Computed values

Ti6RuAlC4 (space group P-6m2); rev-vdW-DF2 (remark: doubtful: it includes the strain energy of another functional's geometry); formation energy: -0.81 eV/atom
MgCdS2 (space group P1); WC; formation energy: -1.00 eV/atom